compound & case & theory & remark & fraction of reflected electrons that keep their in-plane wavevector & fraction of electrons reflected into another band \\
\hline
Si-terminated fluorite NiSi2(111) with one adsorbed C atom per cell & cut with its top layer 0.78 Å above the next (Ni) layer, 151 Å² surface cell & DFT-r2SCAN & not checked against measurements & 0.78 & 0.31 \\
ruthenium (11-20) surface (hcp) with one carbon adatom in each surface cell & cell cross-section parallel to the surface: 80 Å² & DFT-r2SCAN & not checked against measurements & 0.75 & 0.48 \\
bcc Mo(110) with one adsorbed H atom per cell & 112 Å² surface cell & DFT-r2SCAN & not checked against measurements & 0.92 & 0.11 \\
Al-terminated θ-CuAl2(110) with 16.0 O atoms per nm², deposited at random and annealed & mean of 2 samples, cut with its top layer 1.35 Å above the next (Al) layer, termination variant 1, 163 Å² surface cell & DFT-r2SCAN & not checked against measurements & 0.46 & 0.38 \\